Computed values

Formula & Space group & Case & Method & Remark & Result \\
\hline
WC & P-6m2 & interstitial F, under 1 bar each of HF and H2, if no compound forms & r²SCAN & not checked against measurements & log10 of the solubility in F atoms per host atom (100 °C) -74.5; log10 of the solubility in F atoms per host atom (400 °C) -43.8; log10 of the solubility in F atoms per host atom (800 °C) -29.5 \\
α-Al$_2$O$_3$(0001), chlorinated, 5.1 terminal Cl plus 5.1 bridging OH per nm² & - & reaction O-H* + Zr(NMe2)4 → O-Zr(NMe2)3* + HNMe2 (first ligand exchange), surface cell area 1.37 nm² & ωB97M-V//r²SCAN+rVV10 & not checked against measurements & adsorption energy before reaction (negative if bound) -1.48 eV; reaction energy (from the separated reactants to the separated products, at the best site found) -1.25 eV; reaction energy (from the separated reactants to the adsorbed products, before desorption) 0.66 eV \\
amorphous 1:1:2 indium-gallium-zinc oxide & - & O atom (bonded to 1 Ga and 3 Zn; 3.71 Å from the defect) at an O vacancy with one H 4.8 Å away (charge -1; as H on metal; the missing O was bonded to 1 In and 2 Zn; the metals nearest to the vacant site are In at 1.4 Å, Zn at 2.0 Å, Zn at 2.5 Å, Zn at 3.1 Å and Zn at 3.3 Å) & r²SCAN & not checked against measurements; a learned potential made the glass; metals trap two of the electrons, and in HSE06 such forms are almost never as stable as charge +1; without the cell's charged background, about 0.2 eV higher per unit of positive charge; with the core hole its sign may differ & initial-state O 1s binding-energy shift (relative to its element's mean in the defect-free film) 0.56 eV; initial-state O 1s binding-energy shift (relative to the same atom without the defect) 0.01 eV \\
clean Ir(111) & - & band of the scissor of CH2 bonded to C and Ir (one mode per cell) at the reacting site before the step ZnEt* → Zn* + Et* (earlier: ZnEt2 dissociates at its bond to Et), 1.0 nm² supercell & r²SCAN+rVV10 & not checked against measurements; noisy force constants & infrared intensity (per cell, field normal to the surface) 0.0 km/mol \\
reactant complex of the gas-phase oxidative addition Ru(CH3)Cp(CO) + CH3CH2I → Ru(C2H5)(CH3)CpI(CO) & - & multiplicity = 1 & PBE0-D3(BJ)//ωB97X-D3(BJ) & not checked against measurements & enthalpy at 298 K relative to the separated reactants -96.7 kJ/mol \\
GeO$_2$ with an amorphous structure & - & reaction Ge-O + HBr → Ge-Br + H-O of one molecule with one Ge-O bond, for one 1.74 Å Ge–O bond selected for low product energy, attacked Ge coordinated by 4 O, leaving O by 2 Ge, Ge–O–Ge angle 136° & rev-vdW-DF2 on r²SCAN+rVV10 geometries & not checked against measurements; a learned potential made the glass & energy of the molecule beside the bond before it reacts (relative to the free gas and the empty glass) -0.41 eV \\
gaseous Fe(iPr-amd)2⁻ & - & anion of: bis(N,N'-diisopropylacetamidinato)iron & ωB97M-V//ωB97X-D3(BJ) & more diffuse functions might bind the anion more; the ion is at best metastable & ground-state spin multiplicity 4 \\
dried amorphous SiO2, with strained, exposed Si and 1.4 free OH per nm² & - & reaction O-H* + WF6 → O-WF5* + HF (first ligand exchange), 1.45 nm² surface cell & RPBE//r²SCAN+rVV10 & r2SCAN+rVV10 missed its lab check on barriers; one patch of a glass that a learned potential made & transition-state energy (relative to the separated reactants) 1.32 eV; reverse barrier (from the adsorbed products) 0.99 eV \\
non-crystalline In-Zn oxide of metal composition In:Zn = 1:1 & - & In atom (bonded to 5 O; 3.81 Å from the defect) at an O vacancy holding two H (charge 0; as two H on metals; the missing O was bonded to 3 In and 1 Zn; nearest metals Zn at 1.9 Å, In at 2.1 Å, In at 2.2 Å, In at 2.8 Å and In at 3.0 Å) & LAK on r²SCAN geometries & such values missed their lab check, which had only other elements; a learned potential made the glass & quadrupole coupling C_Q of ¹¹⁵In -193 MHz \\
gaseous Mo(PhEt) & - & name: (ethylbenzene)molybdenum & CCSD(T)//ωB97X-D3(BJ) & not checked against measurements & vertical ionization energy 5.80 eV; adiabatic ionization energy 5.77 eV; vertical electron affinity 0.61 eV; adiabatic electron affinity 0.69 eV; anion vertical detachment energy 0.64 eV \\
the reaction Ru(Me-amd)2(CO)2* → Ru(Me-amd)(CO)2* + Me-amd* on Ru(10-15) precovered with 11.8 H per nm² & - & 1.69 nm² cell, Me-amd: N,N'-dimethylacetamidinate & optB88-vdW//rev-vdW-DF2 & the same calculation in rev-vdW-DF2 missed its lab check on clean surfaces' barriers; the barrier may be far too high, as the path may not begin at the reactant's lowest pose; the saddle has no imaginary mode on a rigid slab; any barrier to entering the layer is left out & energy of the transition state relative to the gas-phase reactant -3.38 eV \\
amorphous InGaZnO4 & - & one Ne atom, at one cell's lowest site, centred 1.12 Å from the nearest atom of the undisturbed glass, closest contact Ne to O 2.58 Å, at rest & r²SCAN+rVV10 & a learned potential made the glass; bonds of the glass change & Bader charge of Ne -0.04 e; largest displacement of an atom of the glass 1.75 Å; strain energy of the glass 0.40 eV; strain energy that stays once the gas is removed 0.38 eV \\
gas-phase dissociative ionization e⁻ + PdMe2(PMe3) → PdMe2⁺ + PMe3 + 2 e⁻ & - & - & ωB97M-V//ωB97X-D3(BJ) & not checked against measurements & thermochemical threshold energy at 0 K 9.45 eV \\
Mo on the Al site at the Σ3 (111)[1$\bar{1}$0] symmetric tilt grain boundary of CsCl-type NiAl & - & solute coverage 1.76 atoms/nm² & GGA-PBEsol & not checked against measurements & segregation energy from the same sort of site in bulk NiAl (negative if bound) (most stable site) -0.74 eV \\
vacancy on a Mo site near the interface of amorphous HfO$_2$ on monolayer MoS$_2$ & - & 3.1 Å into the monolayer MoS2 from interface 2, at a site bonded to 6 S, Fermi level at the VBM of monolayer MoS2, against bcc Mo & HSE06+D3(BJ) & one site in one model; the carrier is trapped on other atoms nearby; a hybrid's energy for a metal is a doubtful reference; not checked against measurements & formation energy (charge 0) 7.99 eV; formation energy (charge -1) 8.89 eV \\
OH- and NH-covered beta-phase Si$_3$N$_4$(0001) (6.0 and 6.0 per nm², respectively) & - & C atom (in C11H24HfN3; bonded to H, 2 C and Hf; one of 5 alike) of reacted HfCp(NMe2)3 (turned into C11H24HfN3 (with H from the slab, on O)), areal coverage of 0.67 per square nanometer & PBEsol ΔSCF on r²SCAN+rVV10 geometries & not checked against measurements; the surface is metastable, as it has a lower form; other products may be lower & core-level C 1s binding-energy shift (relative to C bonded to H, 2 C and Hf in gaseous HfCp(NMe2)3) -0.28 eV \\